{"formula": "amorphous HfO2 with 6.7 OH/nm²", "case": "reaction [C6H6N]* + ZrCl4 → Cl* + [C6H6N]ZrCl3 at a full inhibitor layer of aniline (bound by aniline + OH* → C6H6N* + H2O; 4.2 per nm²), less one molecule per cell,, 1.19 nm² periodic slab model", "xc": "ωB97M-V//r2SCAN+rVV10", "remark": "not checked against measurements; one patch of a glass that a learned potential made", "reaction energy (from the separated reactants to the separated products) [eV]": 0.19}
{"formula": "bare Ru(0001)", "case": "reaction Ru(EtCp)2 → C14H17Ru* + H* (by C-H scission; Ru(EtCp)2 = bis(ethylcyclopentadienyl)ruthenium) at a full inhibitor layer of chlorotrimethylsilane (bound by SiMe3Cl → SiC3H8Cl* + ½ H2; 2.5 per nm²), less one molecule per cell,, 1.57 nm² cell", "xc": "r2SCAN+rVV10", "remark": "the inhibitors move aside, over an unknown barrier", "reacting C-H distance at the transition state [Å]": 1.45, "reacting H-Ru distance at the transition state [Å]": 1.65, "reacting C-Ru distance at the transition state [Å]": 2.09}
{"formula": "OH-passivated 4H-SiC(0001) (one Si–OH bond per topmost Si)", "case": "reaction Ru(dmbd)(CO)3 → Ru(dmbd)(CO)2* + CO (Ru(dmbd)(CO)3 = tricarbonyl(2,3-dimethylbutadiene)ruthenium), 0.98 nm² surface unit cell, gas-phase pressure of 10 Pa", "xc": "transition-state theory on r2SCAN+rVV10", "remark": "this method missed its lab check on sticking probabilities; from a constrained structure, not a true saddle; on the hexagonally stacked one of this polytype's two terraces; with estimated vibrations", "log10 of the net rate per site in s⁻¹, ignoring competing reactions (150 °C)": -21.5, "log10 of the net rate per site in s⁻¹, ignoring competing reactions (250 °C)": -18.0, "log10 of the net rate per site in s⁻¹, ignoring competing reactions (350 °C)": -15.6, "log10 of the net rate per site in s⁻¹, ignoring competing reactions (450 °C)": -13.8}
{"formula": "bare tungsten(110)", "case": "reaction HfCl4 → HfCl3* + Cl* at a full inhibitor layer of hexanethiol (bound by HexSH → C6H13S* + ½ H2; 6.1 per nm²), 1.48 nm² surface unit cell, gas-phase pressure of 10 Pa", "xc": "transition-state theory on r2SCAN+rVV10", "remark": "not checked against measurements; a higher saddle may lie on the way; from a constrained structure, not a true saddle; the inhibitors move aside, over an unknown barrier; the top may be a constrained point on the way into the layer; with estimated vibrations", "log10 of the prefactor of the reaction from the adsorbed state in s⁻¹ (250 °C)": 11.3}